DFT results

Q: What does PBEsol+D3(BJ) give for Ag1 O2 Sc1 in C2/m, no. 12?
A: The volume is 13.2 Å³/atom.

Q: What does DFT-r2SCAN give for PdNiZn5 in P4/mmm?
A: The lattice constant a is 4.142 Å and the lattice constant c is 5.799 Å.

Task: estimate the DFT-r2SCAN result for the neutral sulfur vacancy (site 1 of 5) in Cd1 S5 Se1 Zn5 in Cm, no. 8 (36-atom cell, μi = μi(pure element)).
Answer: defect formation energy 3.32 eV

Task: estimate the DFT (LDA) result for a (11-20)-oriented Co1 Cu1 In3 surface in P3m1, no. 156 (4.4-Å-thick slab).
Answer: work function 4.24 eV